DFT results

With r2SCAN ΔSCF on r2SCAN+rVV10 geometries, we obtain for a surface Hf atom (bonded to 6 O, and to S of the adsorbate; 1.1 Å below the adsorbate-free surface's top heavy atom) beside intact adsorbed MeSH on pristine (1̄11) facet of m-HfO₂ (surface concentration Γ = 0.76 nm⁻²) (remark: its lab check passed, but had no case like this; its calibration, in a metal, may not carry over; at best metastable, as a reacted form is lower; less sure for a transition metal in a compound) a BE(Hf 4f7/2) relative to E_vac of the surface prior to adsorption (single-line experimental calibration) of 21.72 eV.